Simulation summary

| Formula | Symmetry | Theory | Formation energy per atom [eV atom⁻¹] |
|---|---|---|---|
| MnFePtAl | F-43m | DFT-r2SCAN | -0.51 |
| Ag15In4Sb | P4/mmm | DFT-r2SCAN | -0.02 |
| Ag5ZnSn | P4/mmm | DFT-r2SCAN | 0.08 |
| Na6TiBr8 | R-3m | r2SCAN+U+rVV10 | -1.73 |